* Ca2AuPd [#123]: optPBE-vdW lowest optical phonon frequency at Γ (imaginary shown as negative) 39.39 1/cm
* GeS [#156]: r²SCAN+rVV10 lattice parameter along the a axis 3.465 angstrom, lattice constant c 4.532 angstrom, volumetric mass density 3.688 g/cm³, average nearest-neighbor distance 2.413 angstrom [experimental value: GeS (amorphous): density = 3.31 g/cm³ (red-brown form, specific gravity)]
* Rb2KNbO4 [#121]: hybrid DFT (HSE06) electron effective mass 0.60 mₑ
* VWNbRu [#216]: DFT (r2SCAN) (remark: without LO-TO splitting) maximum zone-center phonon frequency (no LO-TO splitting) 247 1/cm
* AgGaBr4 [#5]: DFT (PBEsol) ω_max(Γ) of the simulation cell 273.2 1/cm
* Cd7S4Te3 [R3m]: DFT (r2SCAN) (remark: doubtful: the gap is so narrow that the bands may be inverted) electron effective mass 0.10 mₑ
* Cs5F4I [#12]: AM05 formation enthalpy -2.61 eV/atom
* ZrCu5 [F-43m]: DFT (PBEsol) formation enthalpy -0.14 eV/atom